CCHCH(O)CHCC adsorbed on the Ru(101̄1) surface was studied in rev-vdW-DF2, where its Bader net charge Q_ads equals -1.75 e, its ΔΦ_ads at an area of 0.93 nm² per adsorbate equals -0.60 eV and its highest harmonic wavenumber of the adsorbate equals 3026 cm-1.
Within r2SCAN+rVV10, SiCl₄ on Cl-functionalized α-cristobalite SiO₂(101) (4.9 Cl per nm²) (molecular adsorption, coverage 0.61 nm⁻²) is found to have a sum of the net atomic Bader charges over the adsorbate of 0.00 e and a VL shift upon adsorption of -0.01 eV.